DFT results

With r2SCAN, we obtain for aluminum-doped 4H-SiC with a doping concentration of 10^20 cm⁻³, grown at 1800 °C and anion share 0.8 a log10 p (cm^-3) of 19.40, a log10 of the compensating charge density in cm⁻³ of 15.29 and a dopant chemical potential relative to saturation of -0.234 eV.